DFT results

HISS predicts that interstitial O in amorphous In-Zn oxide (In:Zn = 5:1) (at a site where it rests at charge 0 as a peroxide ion, with O bonded to Zn at 1.95 Å, In at 2.36 Å, and O bonded to Zn at 2.12 Å, In at 2.15 Å, Fermi level at the conduction band minimum, against ½O2) (remark: a learned potential made the glass; not checked against measurements, and a related check on crystals missed; one site in one model) has an energy of formation for charge state 0 of 0.36 eV and an energy of formation for charge state -2 of -0.98 eV.